HfZrO4 (space group Pc), Cr on Hf's site, net spin 1 μB at charge +1 and 2 μB at charge 0 | r²SCAN (remark: the host also self-traps holes; from an extrapolated curve; such barriers missed their lab check, and real ones can be far lower) | hole capture barrier E_b (classical, CCD, initial charge state q = 0): 0.02 eV | activation barrier for capture of a hole at charge 0, Marcus model: 0.02 eV